Simulation summary

Within TM, HfZr5Sn2Ge [Amm2] (remark: doubtful: the cell isn't fully relaxed) is found to have a density of states within about 0.4 eV of the Fermi level of 0.563 states/eV per atom and an energy of mixing from Hf6Sn2Ge and Zr6Sn2Ge in the P-62m structure of -13.82 meV/atom.

Within PBEsol, HgTlInPbBr4 [Cm] is found to have an energy of formation of -0.8 eV/atom.

A Ta_Ni[0] center in Ti2TaNi2Al5 [P4/mbm] (40-atom cell) was studied in r2SCAN, where its mean outward shift of the defect site's first shell of neighbours equals 0.077 Å and its largest shift of a host atom equals 0.210 Å.

Within r2SCAN, a P_Sb center in CuSbSnS4 [Imma] (1 in 4) (remark: doubtful: this method may have relaxed the cell to another structure than the given one) is found to have a density of states within about 0.4 eV of the Fermi level of 0.180 states/eV per atom.

Within HSE12, Mg2Ga(0001) [P63/mmc] (21.6 Å film) is found to have a density of states within about 0.2 eV of the Fermi level of 0.297 states/eV per atom.

Within PBEsol, a Cu_Mg center (next to 9 In and 3 Mg) in Mg4In3 [P63/m] (1 in 16) (remark: doubtful) is found to have a substitution energy of 0.7 eV.

Within PBEsol, a (111) surface slab of potassium hexachlorotechnetate (about 11 Å thick, with Rb for the outermost K) is found to have a work function of 5.0 eV.

A V_Ba[0] center in Ba2PbB6O12 [R-3] (42-atom cell) was studied in AM05, where its calculated gap between filled and empty levels equals 2.198 eV.

Within HSE06, a V_Nb[0] center in L21 NbNi2Sn (32-atom cell) (remark: doubtful) is found to have a density of states within about 0.4 eV of the Fermi level of 0.323 states/eV per atom.

Y2AgSn [P4/mmm] was studied in PBEsol, where its bulk modulus equals 72 GPa.

Within r2SCAN, Ag2CuAl4(110) [Imm2] (11.3 Å film) is found to have a mean distance to the nearest neighbour of 2.697 Å, a distance between the film's outermost nuclei of 9.383 Å and a shortest distance between two atoms of 2.556 Å.

PdCuAl2 [Fm-3m] was studied in HSE06, where its density of states within about 0.2 eV of the Fermi level equals 0.172 states/eV per atom and its mean Fermi velocity equals 14.20 10⁵ m/s.

Within HSE06, a Co_Pt center in 1T-platinum disulfide [P-3m1] (11.1% Co) is found to have a calculated widest gap near the Fermi level of 0.746 eV and a calculated gap between filled and empty levels of 0.000 eV. Experimentally, undoped PtS2 (P-3m1) has a band gap of 0.95 eV.

Within rev-vdW-DF2, a neutral Se vacancy (site 4 of 4) in HfPt3Se8 [P-3m1] (36-atom cell) is found to have a density of states within about 0.4 eV of the Fermi level of 0.276 states/eV per atom.

A V_Si[0] center (site 1 of 3) in Ti4Pt4GeSi3 [R3m] (36-atom cell) was studied in r2SCAN, where its net spin moment of the cell equals 2 μB and its largest spin moment on one atom equals 0.286 μB.

An Ir_Sr center in cubic perovskite strontium metasilicate (1 in 8) was studied in PBEsol, where its net spin moment of the cell equals 3 μB and its largest spin moment on one atom equals 2.254 μB.

A neutral Si vacancy (site 2 of 4) in Si2CGe [Pmc21] (32-atom cell, from the pure elements) was studied in GAM (remark: doubtful: it includes the strain energy of another functional's geometry), where its defect formation energy equals 0.8 eV.

Within r2SCAN+SOC, a V_Ag[0] center (site 3 of 4) in Ag7Cu2 [C2/m] (36-atom cell) is found to have a density of states within about 0.4 eV of the Fermi level of 0.279 states/eV per atom.

Within HSE06, Rh2NiGa3 [P4/mmm] is found to have a density of states within about 0.4 eV of the Fermi level of 0.293 states/eV per atom.

Within SevenNet-0 (machine-learned potential), Cr2NiCN [Cmc21] is found to have a volume of 9 Å³/atom.

RuCu3Al4 [P4/mmm] was studied in HSE06, where its density of states within about 0.4 eV of the Fermi level equals 0.278 states/eV per atom.

A Pd_B center (site 2 of 4) in B3Si [Imma] (1 in 24) was studied in HSE06 (remark: doubtful: it includes the strain energy of another functional's geometry), where its substitution energy equals 4.3 eV.

Within MACE-MPA-0 (machine-learned potential), K4TlInCl6 [C2/m] is found to have a transverse speed of sound in a polycrystal of 1.722 km/s and an elastic Debye temperature of 176.9 K.

A Ba_K[0] center in K2BaMnV2O8 [P-3m1] (28-atom cell) was studied in HISS (remark: doubtful), where its calculated widest gap near the Fermi level equals 2.921 eV.

A neutral Ta vacancy (next to 3 C and 3 N) in Ta5C2N3 [P-6m2] (40-atom cell, from the pure elements) was studied in PBEsol, where its defect formation energy equals 4.2 eV.

Within PET-OMat-S (machine-learned potential), magnesium boron nitride(110) [P4/mmm] (4.4 Å film) is found to have a surface energy of 0.7 J/m2.

Within r2SCAN0+SOC, a N_P center (next to 3 Al and 1 In) in InAl2P2Sb [Cm] (1 in 12) is found to have a calculated widest gap near the Fermi level of 1.929 eV and a calculated gap between filled and empty levels of 1.929 eV.

Within PBEsol, La2Pt6Zn [P-3m1] is found to have a calculated band gap of 0.0 eV.

VMoC(11-20) [P3m1] (7.4 Å film) was studied in r2SCAN, where its mean distance to the nearest neighbour equals 2.008 Å, its distance between the film's outermost nuclei equals 6.068 Å and its shortest distance between two atoms equals 1.936 Å.

A (110) surface slab of Ti3W2Zn (about 9 Å thick, with Hf for the outermost Ti) was studied in PBEsol, where its mean distance to the nearest neighbour equals 2.661 Å, its height between the outermost atoms equals 7.099 Å and its distance from a replaced site to the nearest atom of the rest of the film equals 2.718 Å.

Within MACE-MPA-0 (machine-learned potential), a V_Cu[0] center (site 1 of 3) in CoCu7 [I4/mmm] (32-atom cell, Cu-rich) is found to have a defect formation energy of 1.0 eV.

Within PBEsol, a (10-10) film of Cs2LaAgI6 (about 7 Å thick, with Cl for the outermost I) is found to have an ionization energy of 5.1 eV.